r2SCAN run on LaPdSn (Pnma), (001) surface, 4.0 Å film finished: density of states within about 0.2 eV of the Fermi level = 0.736 states/eV per atom
vdW-DF run on PtNi6Zn2 (#12) finished: density of states within about 0.2 eV of the Fermi level = 1.192 states/eV per atom, spin polarisation near the Fermi level = -52.18 %, largest spin moment on one atom = 0.339 μB
TM run on LaIr (#194), (10-10) surface plane, 3.8 Å film finished: density of states within about 0.2 eV of the Fermi level = 0.846 states/eV per atom
PBEsol run on Au6Cu7 (R-3m), (10-11) surface, 4.2 Å film (remark: doubtful) finished: density of states within about 0.2 eV of the Fermi level = 0.324 states/eV per atom
r2SCAN run on LaAuAgGe2 (#119), (100) surface plane, 4.4 Å film finished: density of states within about 0.2 eV of the Fermi level = 0.372 states/eV per atom
r2SCAN run on AuAgIn, (001) film, about 9 Å thick, with Ni for the outermost Au (remark: doubtful) finished: density of states within about 0.2 eV of the Fermi level = 0.535 states/eV per atom
HSE12 run on ScTiAg4 (#123) finished: density of states within about 0.2 eV of the Fermi level = 0.262 states/eV per atom, spin polarisation near the Fermi level = -0.23 %, largest spin moment on one atom = 1.035 μB
HSE06 run on Sc3GeS2 (#71), (001) surface plane, 22.3 Å film finished: density of states within about 0.2 eV of the Fermi level = 0.274 states/eV per atom
PBEsol run on ordered Ta0.8Nb0.2W (#123), (110) surface plane, 9.1 Å film finished: density of states within about 0.2 eV of the Fermi level = 0.754 states/eV per atom
BLYP run on LaIr2PdAl4 (R-3m), (10-10) surface, 6.1 Å film finished: density of states within about 0.2 eV of the Fermi level = 0.614 states/eV per atom
r2SCAN+SOC run on PdCuAl2 (#225) finished: density of states within about 0.2 eV of the Fermi level = 0.197 states/eV per atom, mean Fermi velocity = 12.34 10⁵ m/s
v2-sregTM run on Ti2Ga5 (#127), (100) surface plane, 4.5 Å film finished: density of states within about 0.2 eV of the Fermi level = 1.247 states/eV per atom
HSEsol run on YAu2 (#139), (001) surface plane, 4.5 Å film finished: density of states within about 0.2 eV of the Fermi level = 0.553 states/eV per atom
r2SCAN run on Hf2PdP2 (#194), (10-10) surface plane, 13.5 Å film finished: density of states within about 0.2 eV of the Fermi level = 0.300 states/eV per atom
PBEsol run on Pd3Te2 (#63), (110) surface plane, 7.4 Å film finished: density of states within about 0.2 eV of the Fermi level = 0.423 states/eV per atom
HSE12 run on Mg6Pt2Ag (#164), (10-10) surface plane, 11.9 Å film finished: density of states within about 0.2 eV of the Fermi level = 0.293 states/eV per atom
SG4 run on Ca5Zn4Ga (#123), (101) surface plane, 14.2 Å film finished: density of states within about 0.2 eV of the Fermi level = 0.688 states/eV per atom
r2SCAN run on BaRh2In (#166), (10-10) surface plane, 4.0 Å film finished: density of states within about 0.2 eV of the Fermi level = 0.563 states/eV per atom
MVS run on TiPdNiGa (#216), (110) surface plane, 4.2 Å film finished: density of states within about 0.2 eV of the Fermi level = 0.992 states/eV per atom
HSE06 run on Pt6Ni2Al, thin (001)-oriented layer, about 8 Å thick (on the ordered crystal's own axes), with Ir for the outermost Pt finished: density of states within about 0.2 eV of the Fermi level = 0.449 states/eV per atom, spin polarisation near the Fermi level = -16.21 %, largest spin moment on one atom = 1.281 μB
HISS+SOC run on TaNb2 (#139), (001) surface plane, 9.8 Å film finished: density of states within about 0.2 eV of the Fermi level = 0.661 states/eV per atom
rev-vdW-DF2 run on Zr2MoGe2 (#127) finished: density of states within about 0.2 eV of the Fermi level = 0.348 states/eV per atom
LDA run on CaAgGe2, thin (010)-oriented layer, about 8 Å thick (on the ordered crystal's own axes) finished: density of states within about 0.2 eV of the Fermi level = 0.450 states/eV per atom
vdW-DF-cx run on Ni3AuZn2 (#123) finished: density of states within about 0.2 eV of the Fermi level = 0.440 states/eV per atom